DFT results

crystal & case & method & remark & result \\
\hline
reaction Ti(CH3CH(CH3)O)3(NH)* → Ti(CH3CH(CH3)OH)(CH3CH(CH3)O)2N* on N/Ti-terminated TiN(100) & - & optB88-vdW//rev-vdW-DF2 & the same calculation in rev-vdW-DF2 missed its lab check; no saddle, and the path may rise further & proposed-path barrier height above the adsorbed initial state 1.67 eV \\
breakdown of Zn(C$_2$H$_5$)$_2$* into Zn(C$_2$H$_5$)* and C$_2$H$_5$* on an Mo(110) surface carrying a preadsorbed F layer of 10.7 atoms per nm² & 1.12 nm² cell & RPBE//rev-vdW-DF2 & the layer rearranges into a higher form than its reference, and a lower one may exist; an adsorbed state may be short-lived; the layer has a lower arrangement that the search missed; no saddle, as the path falls straight to the products & proposed-path barrier height above the adsorbed initial state 0.21 eV \\
MoCl$_3$* dissociation to MoCl$_2$* and Cl* on Mo/Si-terminated t-MoSi$_2$(110) & - & rev-vdW-DF2 & this method missed its lab check; no saddle, and the path may rise further & proposed-path barrier height above the adsorbed initial state 0.07 eV \\
decomposition of surface-bound Al(CH$_3$)$_2$ to surface-bound Al(CH$_3$) and CH$_3$ on aluminum-terminated Al$_3$Ta(110) & - & optB88-vdW//rev-vdW-DF2 & the same calculation in rev-vdW-DF2 missed its lab check; no saddle was found on the path; the top lies below the separated reactants or products & proposed-path barrier height above the adsorbed initial state 0.12 eV \\
reaction Ru(dmpd)* → Ru* + dmpd* on Ru(10-11) & dmpd: 2,4-dimethylpentadienyl & rev-vdW-DF2 & this method missed its lab check; no saddle, as the path falls straight to the products & proposed-path barrier height above the adsorbed initial state 0.41 eV \\
reaction Mo(N(CH3)2)3N* → Mo(N(CH3)2)3* + N* on Mo/N-terminated β-Mo2N(001) & - & RPBE//rev-vdW-DF2 & no saddle, as the path falls straight to the products & proposed-path barrier height above the adsorbed initial state 0.99 eV \\
surface reaction SiClN(C(CH$_3$)(NCH(CH$_3$)$_2$))(CH(CH$_3$)$_2$)(ads) → iPr-amd(ads) + SiCl(ads) on the Co/Si termination of CoSi$_2$(110) & iPr-amd: N,N'-diisopropylacetamidinate & optB88-vdW//rev-vdW-DF2 & the same calculation in rev-vdW-DF2 missed its lab check; no saddle, as the path falls straight to the products & proposed-path barrier height above the adsorbed initial state 0.31 eV \\
ligand dissociation (Ti(CH$_3$C(CH$_2$)CH$_3$)Br$_3$* → TiBr$_3$* + CH$_3$C(CH$_2$)CH$_3$*) on the Al termination of γ-TiAl(110) & - & RPBE//rev-vdW-DF2 & may include the slab's own magnetism; the barrier may be far too high, as the path may not begin at the reactant's lowest pose; no saddle, as the path falls straight to the products; the top lies below the separated reactants or products & proposed-path barrier height above the adsorbed initial state -0.24 eV \\
reaction (Cp)* → cyclo[CCHCHCHCH]* + H* on Si-terminated PtSi(011) (axes b < a < c) & - & r2SCAN+rVV10//rev-vdW-DF2 & the same calculation in rev-vdW-DF2 missed its lab check; no saddle, as the path falls straight to the products & proposed-path barrier height above the adsorbed initial state 1.47 eV \\
Ta(HCl)(NH$_2$)Cl$_3$* dissociation into Ta(NH$_2$)Cl$_3$* + HCl* on the nitrogen-terminated (10$\bar{1}$1) surface of ε-TaN & - & r2SCAN+rVV10//rev-vdW-DF2 & the same calculation in rev-vdW-DF2 missed its lab check; freeing the products takes more than this barrier; no saddle, and the path may rise further; a reactant or product has no intact minimum & proposed-path barrier height above the adsorbed initial state 0.00 eV \\
the reaction AlH(CH3)2Cl* → AlH(CH3)2* + Cl* on Al/Co-terminated CoAl(110) & - & rev-vdW-DF2 & this method missed its lab check; no saddle, as the path falls straight to the products; further bonds break past the saddle; the top lies below the separated reactants or products & proposed-path barrier height above the adsorbed initial state -0.10 eV \\
reaction Ir(EtCp)(chd)* → Ir(EtCp)* + chd* on Ir(211) & chd: 1,3-cyclohexadiene & RPBE//rev-vdW-DF2 & no saddle was found on the path & proposed-path barrier height above the adsorbed initial state 0.61 eV; energy of the highest point on the proposed path relative to the gas-phase reactant -1.30 eV \\